DFT results

ordered ZnSe0.5Te0.5 in P3m1, neutral vacant tellurium site (site 1 of 3), 36-atom cell, chemical potentials of the pure elements
functional: DFT-PBE
formation energy E_f: 2.82 eV